{"compound": "ZrO2 containing an isolated germanium atom at chemical potential Δμ(O) = −2 eV", "method": "r²SCAN (Freysoldt)", "E_relax for the first trapped electron [eV]": 1.61, "vertical excitation energy of the first trapped electron to the conduction band edge [eV]": 2.37, "U value of the defect [eV]": -0.424, "BE [eV]": 0.000}
{"compound": "threefold-coordinated oxygen vacancy adjacent to La and Al in polar HfO2 at Δμ(O) = −2 eV", "method": "r²SCAN (Freysoldt)", "E_relax for the first trapped electron [eV]": 0.964, "vertical excitation energy of the first trapped electron to the conduction band edge [eV]": 2.04, "BE [eV]": 3.00}